Computed values

| formula | space group | system | method | remark | result |
|---|---|---|---|---|---|
| HCl adsorbed on fluorinated bixbyite Y₂O₃(111) with 3.1 bridging F per nm² | - | adsorbed as the whole molecule, 0.52 per square nanometre | RPBE-D3//r²SCAN+rVV10 | not checked against measurements; at best metastable, as a reacted form is lower in r2SCAN+rVV10 | binding energy to the surface (negative if bound) -0.28 eV |
| T-phase (P4mm) BaTiO₃ (001) layer between two grounded Ir (001) contacts | - | 16 cation planes thick, ending in TiO2 below and BaO above, fcc Ir strained to fit the film, abrupt single-domain model, polarized toward the top interface, planes counted from the interface that the polarization points away from | r²SCAN+rVV10 | not checked against measurements | out-of-plane polar cation–anion displacement in cation layer 7 0.16 Å; out-of-plane polar cation–anion displacement in cation layer 8 0.15 Å; out-of-plane polar cation–anion displacement in cation layer 9 0.16 Å; out-of-plane polar cation–anion displacement in cation layer 10 0.15 Å; out-of-plane polar cation–anion displacement in cation layer 11 0.16 Å; out-of-plane polar cation–anion displacement in cation layer 12 0.15 Å |
| gas-phase dissociation WF6(NMe3)⁺ (in loosely held pieces) → WF6 + NMe3⁺ | - | - | ωB97M-V//ωB97X-D3(BJ) | not checked against measurements | energy change on dissociation at 0 K 0.24 eV |
| gas-phase oxidative-addition pathway from RuCl₂(CO)₂ + H₂ to RuH₂Cl₂(CO)₂ | - | - | PW6B95-D3(BJ) on a saddle from the learned potential OrbMol-v2 | not checked against measurements; DFT didn't confirm this saddle | electronic energy of the transition state for step 2 of 2 on the singlet pathway relative to the separated reactants 5.4 kJ/mol |
| bare Mo(110) | - | reaction TaCl5 → TaCl4* + Cl* at a full inhibitor layer of (dimethylamino)trimethylsilane (bound by SiMe3(NMe2) → SiC5H14N* + ½ H2; 2.0 per nm²), less one molecule per cell,, 1.54 nm² cell | optB88-vdW//r²SCAN+rVV10 | not checked against measurements | apparent activation energy relative to the separated reactants -4.45 eV; activation barrier relative to the adsorbed state 0.01 eV; reaction energy to the adsorbed products, relative to the separated reactants -4.49 eV |
| the gas-phase dissociation BMe2F → BMe2 + F | - | - | r²SCAN-D4//ωB97X-D3(BJ) | not checked against measurements | bond dissociation energy D_0 7.12 eV |
| gaseous AlFCl | - | name: chlorofluoroaluminium | binary-encounter-Bethe (BEB) theory on Hartree-Fock orbitals with an ωB97M-V threshold | not checked against measurements | Maxwell-averaged electron ionisation rate coefficient ⟨σv⟩ at Te = 2 eV 2.1e-16 m³/s; Maxwell-averaged electron ionisation rate coefficient ⟨σv⟩ at Te = 3 eV 1.5e-15 m³/s; Maxwell-averaged electron ionisation rate coefficient ⟨σv⟩ at Te = 5 eV 9.3e-15 m³/s; Maxwell-averaged electron ionisation rate coefficient ⟨σv⟩ at Te = 10 eV 4.7e-14 m³/s |
| monoclinic HfO2 | P21/c | Br on O's site, charge +3, on the O site with 3 Hf at 2.04 to 2.14 Å, atom: Hf with 6 O at 1.99 to 2.30 Å and 1 Br at 2.55 Å, 2.4 Å from the defect | DFT (r2SCAN) | - | Hf Bader charge q (ground state) 2.55 e; change in Hf Bader charge relative to the perfect crystal -0.10 e |
| gas-phase reaction YCp3(NCMe) → YCp3 + MeCN | - | NCMe: acetonitrile | ωB97M(2)//PBE0-D3(BJ) | not checked against measurements | BDE_298 64.5 kJ/mol |
| beta-Ga2O3 | C2/m | N on O's site, charge +1, on the O site with 3 Ga at 1.84 to 1.94 Å, atom: O with 1 N at 1.56 Å and 3 Ga at 2.02 to 2.23 Å, 1.6 Å from the defect | HSE06 ΔSCF on r²SCAN geometries | such values missed their lab check | oxygen 1s core-electron binding energy minus its value at the same site in the defect-free lattice 2.66 eV; O 1s core-level shift with respect to the site-averaged pristine bulk value 2.79 eV |
| Si₄O₅N₂ on (001)-oriented Si | - | Si dangling bond (backed by three Si, a model of the Pb1 centre) near the interface, 1.0 Å into the Si from interface 2, total charge +1, reaction: Si-H + H in a bond of the channel → bare Si + H2 | HISS | one path at one site in one model; the H2 is bound to the site; the reactants have a lower arrangement; the same calculation in HSE06 missed its lab check | ETS − EIS 0.74 eV; energy of reaction (final minus initial state) 0.17 eV |
| isolated neutral Al–Co atom pair | - | vs. Ecm, classical scattering on the repulsive part of V(r), lowest state found | scalar-relativistic PBE0 | not checked against measurements | cross section for momentum transfer at an energy of 100 eV 2.82 Å²; cross section for momentum transfer at an energy of 300 eV 1.69 Å²; cross section for momentum transfer at an energy of 1000 eV 0.810 Å²; cross section for momentum transfer at an energy of 3000 eV 0.371 Å² |
| SiO₂ (amorphous, dried, strained and exposed Si, free OH: 1.4/nm²) | - | surface O atom (bonded to 2 Si, and to B of the adsorbate; 1.4 Å below the adsorbate-free surface's top heavy atom) beside intact adsorbed BF3, 0.69 nm⁻² coverage | r²SCAN on r²SCAN+rVV10 geometries | one small patch, and a learned potential made the glass; the surface is metastable, as it has a lower form; at best metastable, as a reacted form is lower | ground-state q_Bader(O) -1.60 e; Bader charge of O with the core hole (hole charge included) -0.94 e |
| ionizing collision of an electron with a free HfF₄(C₂H₄) molecule producing HfF₃(C₂H₄) + F⁺ + 2e | - | - | PBE0-D3(BJ)//ωB97X-D3(BJ) | not checked against measurements | thermochemical threshold at 0 K 23.24 eV |
| Mo1 Si2 | I4/mmm | freestanding 1.81 nm (110) film, 8-atomic-layer film with current flowing along [11̄0] at 300 K | DFT (r2SCAN) | not checked against measurements | ballistic conductance per unit width at E − EF = -0.2 eV 4.23 G₀/nm; ballistic conductance per unit width at E − EF = -0.1 eV 3.58 G₀/nm; ballistic conductance per unit width at E − EF = +0.1 eV 8.87 G₀/nm; ballistic conductance per unit width at E − EF = +0.2 eV 9.57 G₀/nm |
| polar orthorhombic HfO₂ (space group 29) with a cation-site C fraction of 3.12% | - | fully relaxed, one Hf₃₁CO₆₄ SQS, uniform shift-across (SA) switching path through Pbcm, O passing through the cation planes | r²SCAN+rVV10 | - | average anion displacement relative to the cations 0.714 Å; path-averaged dynamical charge of the anion -2.03 e |
| PhSH adsorbed on bare β-Mo2N(001) | - | coverage 0.69 per nm², intact | vdW-DF2 | the same calculation in r2SCAN+rVV10 missed its lab check; the surface is metastable, as it has a lower form; at best metastable, as a reacted form is lower in r2SCAN+rVV10 | binding energy to the surface (negative if bound) -1.27 eV |
| Al(CH₃CH(CH₂)CH₃)(Me-amd)_ad → Al(Me-amd)_ad + CH₃CH(CH₂)CH₃_ad on an Al₃Sc(111) slab with a mixed Al/Sc top layer | - | Me-amd: N,N'-dimethylacetamidinate | optB88-vdW//rev-vdW-DF2 | the same calculation in rev-vdW-DF2 missed its lab check | forward barrier Ea,fwd, referenced to the adsorbed reactant 1.26 eV |
| amorphous Si₃N₄ film surface with NH₂ and NH site densities of 4.3 and 4.3 nm⁻², respectively | - | reaction N-H* + Ru(EtCp)2 → N-Ru(EtCp)* + EtCpH (Ru(EtCp)2 = bis(ethylcyclopentadienyl)ruthenium) at a full inhibitor layer of butyltrihydroxysilane (bound by Si(nBu)(OH)3 + NH2* → SiC4H11O3* + NH3; 3.4 per nm²), less one molecule per cell,, 1.16 nm² supercell | ωB97M-V//r²SCAN+rVV10 | not checked against measurements; an unconfirmed saddle; its edge-sharing tetrahedra may be unusually reactive; one patch of a glass that a learned potential made; the reference layer relaxed to a lower form; the slab has a lower form | apparent activation energy relative to the separated reactants 2.49 eV; activation barrier relative to the adsorbed state 3.91 eV; TS energy on the inhibited surface relative to that on the uninhibited surface, each at its best site 0.51 eV |
| O dangling bond (backed by one Si) near the interface of SiO2 on Si(001) under 1.5% biaxial compression | - | depth 5.4 Å in a-SiO₂ from interface 1, Fermi level at the Si valence-band maximum, referenced to H₂ molecules | hybrid DFT (HSE06) | one site in one model; not checked against measurements | E_f from the H-passivated site, q = 0 3.19 eV |
| O-doped stepped Ru(101̄5) (one dopant atom on the Ru site 0.8 Å below the surface) | - | optimized geometry has O off its nominal site | rev-vdW-DF2 | this method missed its lab check on pure metals; metastable, as the impurity lies lower away from the site | O_Ru defect formation energy with chemical potentials from gas-phase H₂O minus H₂ for O and the elemental solid for Ru 1.26 eV; solute segregation energy (zero at the corresponding site 3.9 Å deep, negative where this site is more stable) -2.36 eV |
| m-ZrO₂ | - | V_{O}-V_{O} pair, charge +1, spin 1/2, on the O site with 4 Zr at a mean 2.21 Å and the O site with 3 Zr at a mean 2.09 Å, about C1 symmetry, nucleus: Zr with 6 O at 2.05 to 2.18 Å, 4.14 Å from the atom with the most spin | DD-PBE0 on HSE06 geometries | not checked against measurements | quadrupolar coupling constant of ⁹¹Zr -63.9 MHz |
| calcium- and titanium-codoped wurtzite AlN, with 16.7% and 16.7% of cation sites occupied, respectively | - | film orientation (0001), -2% biaxial strain, Al₃₂Ca₈Ti₈N₄₈ simulation cell, one quasi-random structure | r²SCAN+rVV10 | - | average effective coordination number of N 3.5; average bond length of N 1.903 Å |
| AlH(CH3)Cl adsorbed on Al-terminated Al3Ta(110) | - | - | detailed balance with unit sticking on r²SCAN+rVV10//rev-vdW-DF2 | the same calculation in rev-vdW-DF2 missed its lab check on binding energies | log10(kd/s⁻¹) for desorption at 200 °C -5.2; log10(kd/s⁻¹) for desorption at 300 °C -1.2; log10(kd/s⁻¹) for desorption at 400 °C 1.5 |
| gas-phase reaction Al(CH3CH2CH2CH2)(CH3)2 → Al(CH3) + CH3CH2CH2CH2CH3 | - | - | PBE0-D3(BJ) | not checked against measurements | enthalpy of reaction at 298 K 147.1 kJ/mol; ΔrS at 298 K, 1 bar 135 J/(mol K) |
| [Al(CHO₂)(H₂O)₅]²⁺ complex in water | - | octahedral, singlet, ligand bound by 1 carboxyl O; ligand, in any protonation state: formate | ωB97M-V/SMD//B3LYP-D4 with no outer waters | - | Al partial atomic charge (IAO) 1.54 e; Σq_IAO over the CHO₂ ligand -0.57 e; mean IAO charge of the aqua ligands 0.21 e; IAO charge on the most positive H 0.459 e |
| bare (111) face of copper | - | reaction RuO4 → RuO3* + O* at a full inhibitor layer of benzotriazole (bound by benzotriazole → C6H4N3* + ½ H2; 4.7 per nm²), 1.48 nm² supercell | r²SCAN+rVV10 | not checked against measurements; the inhibitors move aside, over an unknown barrier | reaction energy to the adsorbed products, relative to the separated reactants -2.10 eV |
| zinc-doped P6₃mc GaN with 1.39% substitution on the gallium sublattice (6.1×10²⁰ dopant atoms/cm³) | - | periodic neutral impurities, r2SCAN lattice of the undoped host, spin-orbit coupling neglected | TASK on r²SCAN geometries | the same calculation in HSE06 missed its lab check | rigid-band blue shift of the absorption edge of the undoped host at the same hole density 0.176 eV; optical effective mass of the undoped host at the same hole concentration in the rigid-band approximation 1.43 m_0; bare plasma energy for the same number of holes in the rigid bands of the undoped host 0.767 eV |
| the gas-phase dissociation VOBr3⁺ → VOBr2⁺ + Br | - | - | ωB97M-V//ωB97X-D3(BJ) | not checked against measurements | energy change on dissociation at 0 K 1.61 eV |
| the aqueous cleavage of the Si-C bond of SiF3-CH3 (a cluster model of a low-k organosilicate) by F⁻ | - | no further explicit waters, etchant at 1 mol/L, associative path | DLPNO-CCSD(T)/CBS//B3LYP-D4 plus ωB97M-V/SMD solvation | this method missed its lab check; no saddle was found, so a constrained structure stands in for it; in ωB97M-V/SMD it lies below a neighboring minimum, so is no barrier from that side; with so few waters the separated reactants lie too high, so the etchant seems too reactive | free energy of the Si–F bond-forming transition state TS1 relative to the isolated reactants at 25 °C 15.8 kJ/mol |
| AlSb | F-43m | slip by 1/2[1-10] on (111), in the shuffle set, under 3% compressive strain along the plane's normal, counting the work against that constant stress | HSE06 on r²SCAN geometries | not checked against measurements | γ_usf with in-plane atomic positions held fixed and relaxation along the plane normal 1002 mJ/m² |
| the aqueous cleavage of the Si-N bond of Si(NH2)2F-NHSiH3 (a cluster model of silicon nitride) by HF2⁻ | - | 1 further explicit water, etchant at 1 mol/L, associative path | ωB97M-V/SMD//B3LYP-D4 | this method missed its lab check; with so few waters the separated reactants lie too high, so the etchant seems too reactive | electronic energy of INT3 (adduct) relative to the separated reactants -93.1 kJ/mol; ΔE_elec(separated reactants → TS4, H transfer) -54.5 kJ/mol; electronic energy ΔE of the fourth reaction intermediate (adduct) referenced to infinitely separated reactants -57.7 kJ/mol; electronic energy of the fifth transition state relative to the separated reactants (H transfer) -41.1 kJ/mol; electronic energy of the 5th intermediate (adduct) minus the sum of the electronic energies of the isolated reactants -52.3 kJ/mol; electronic energy of the sixth transition state relative to the separated reactants (Si-N breaks) -46.6 kJ/mol |